DFT results

formula, symmetry, case, theory, result
MgTi11B24, R-3m, -, r2SCAN, energy of formation -1.02 eV/atom
HfZr₄TiSi₄, P4/m, -, r2SCAN, largest atomic moment 0.84 μB; magnetisation 0.00 T; size of the spin polarisation at Fermi level 0.00 %; lead of parallel spins over the best other order -35 meV per magnetic atom
Li₅GaGe₂O₈, Cc, (010) face, r2SCAN, surface energy 0.97 J/m2
MgTi₂Ir₃, P3̄m1, (011̄2) face, r2SCAN, surface energy 1.91 J/m2